compound & symmetry & system & functional & result \\
\hline
MgBe$_{3}$Te$_{4}$ & No. 26 & - & r²SCAN+rVV10 & formation energy from the elements -0.6 eV/atom \\
AgPb3F8 & P4/mbm & - & HSE06+D3 & computed energy band gap 2.7 eV \\
Ca$_{12}$HgO$_{13}$ & No. 87 & - & DFT (r2SCAN) & net magnetization 0.0 μB per atom \\
ThSnGe & Cmcm & - & DFT (r2SCAN) & B$_{0}$ 88 GPa \\
LiCuGaAlS4 & P2221 & P on S's site & r²SCAN+rVV10 & width of the acceptor-related luminescence band at room temperature 0.24 eV \\
HfMo & No. 221 & - & DFT (r2SCAN) & atomic volume 18 Å³/atom \\
LaCu$_{3}$Ti$_{4}$O$_{12}$ & No. 71 & - & hybrid DFT (HSE06) & site magnetic moment (max.) 0.74 Bohr magnetons; magnetization 0.11 T; energy advantage of parallel spin alignment over the best alternative arrangement 1 meV per magnetic atom \\
AgSb$_{2}$Se$_{6}$ & No. 162 & - & r²SCAN+rVV10 & theoretical density 6.47 g/cm³; decomposition energy (negative if stable) 105 meV per atom; cohesive energy E$_{c}$ 2.86 eV/atom; DOS at E$_{F}$ 0.47 per eV per atom \\
Mg$_{4}$CdTeSe$_{4}$ & No. 44 & - & r²SCAN+rVV10 & atomic volume 28 Å³/atom \\
ThSi & Pnma & (010) surface & r²SCAN+rVV10 & work function 3.0 eV \\
CsNa2Ba2H5Cl2 & I4/mmm & - & DFT (r2SCAN) & net magnetization 0.0 μB per atom \\
FeCoPt & Imm2 & - & DFT (r2SCAN) & atomic volume 13 Å³/atom \\